According to optB88-vdW, ScSiGeNbO₈ (#119) has a reciprocal of the direction-averaged inverse hole effective mass of 3.323 m0.
According to r²SCAN, ordered Cd₀.₅Zn₀.₅Te (#8) (+3% equibiaxial strain in (001)) has a reciprocal of the direction-averaged inverse hole effective mass of 0.309 m0 and an average in-plane stress (tensile positive) of 1.781 GPa.
At the PBE level, Zn₅Hg₂SeTe₆ (#44) (remark: doubtful: the gap is so narrow that the bands may be inverted) shows a reciprocal of the direction-averaged inverse hole effective mass of 0.368 m0.
At the PBEsol level, La₃AgAu₂O₆ (#12) (remark: doubtful) shows a reciprocal of the direction-averaged inverse hole effective mass of 1.596 m0.